Formula  Space group  Theory  Volume [Å³ per atom]
WY$_2$BaTe$_6$  P6$_3$/m  DFT-r2SCAN  37.8
Sn$_8$Sr  P$\bar{3}$m1  r2SCAN+rVV10  34.2
LiGaSiSe4  Pc  HSEsol  23.9
Mo$_2$Sc  P4/nmm  DFT-r2SCAN  18.1
BaZn2S3  Pmn21  DFT-r2SCAN  24.3
ZnCuLuAs$_2$  P3m1  DFT-r2SCAN  18.9
AlCr$_2$  P$\bar{3}$m1  r2SCAN+rVV10  13.3
MgRu  P41  DFT-r2SCAN  15.9
Nb$_3$TaAl$_4$O$_{16}$  P2  DFT-r2SCAN  10.0
Ir$_3$Mn  Pm$\bar{3}$m  DFT-r2SCAN  13.9
BaCoN  P63/mmc  DFT-r2SCAN  21.3
YBiHfO5  P21/c  r2SCAN+rVV10  14.1